Computed values

With PET-OMat-S (machine-learned potential), we obtain for Ni2CuTi (space group I4/mmm) an enthalpy of formation of -0.35 eV/atom.
Calculations on KAuO (space group I4/mmm) with PBEsol yield an enthalpy of formation of -0.85 eV/atom.